Calculated properties

Calculations on Ba3Mg2Au4Ga2 (space group P-3m1) with DFT (r2SCAN) yield a (ρλ)_max (worst transport axis) of 25.2 ×10⁻¹⁶ Ω m². With DFT (r2SCAN), we obtain for NiRhBi2 (space group P-3m1) a (ρλ)_max (worst transport axis) of 14.4 ×10⁻¹⁶ Ω m². With DFT (r2SCAN), we obtain for Pt2Ag4Au3 (space group C2/m) a (ρλ)_max (worst transport axis) of 14.5 ×10⁻¹⁶ Ω m². With DFT (r2SCAN), we obtain for LaIrCuIn5 (space group Imm2) a (ρλ)_max (worst transport axis) of 25.8 ×10⁻¹⁶ Ω m². Calculations on Mg3Pd2AgIn3 (space group P-62m) with DFT (r2SCAN) yield a (ρλ)_max (worst transport axis) of 15.0 ×10⁻¹⁶ Ω m². With DFT (r2SCAN), we obtain for EuMgRh (space group P-62m) a (ρλ)_max (worst transport axis) of 27.1 ×10⁻¹⁶ Ω m² and a degree of transport spin polarisation of -38 %. With DFT (r2SCAN), we obtain for Hf3AuN (space group Cmcm) a (ρλ)_max (worst transport axis) of 26.6 ×10⁻¹⁶ Ω m². Calculations on Cu2HfIn (space group P6_3/mmc) with DFT (r2SCAN) yield a (ρλ)_max (worst transport axis) of 22.8 ×10⁻¹⁶ Ω m². Calculations on AgAuIn (space group I4mm) with DFT (r2SCAN) yield a (ρλ)_max (worst transport axis) of 11.1 ×10⁻¹⁶ Ω m². With DFT (r2SCAN), we obtain for Pd5PtIn2 (space group Pbam) a (ρλ)_max (worst transport axis) of 11.9 ×10⁻¹⁶ Ω m². Calculations on La5PtAg4 (space group P4/mmm) with DFT (r2SCAN) yield a (ρλ)_max (worst transport axis) of 18.8 ×10⁻¹⁶ Ω m². Calculations on PdRh2Te4 (space group C2/m) with DFT (r2SCAN) yield a (ρλ)_max (worst transport axis) of 32.2 ×10⁻¹⁶ Ω m².